At the DFT-LDA level, Ti2Ru4RhAl3 (P4mm, No. 99) shows a density of states N(E) averaged over approximately EF ± 0.2 eV of 0.475 states/eV per atom.
At the LAK level, ZrTa3Si4 (Pm, No. 6) shows a density of states N(E) averaged over approximately EF ± 0.2 eV of 0.450 states/eV per atom.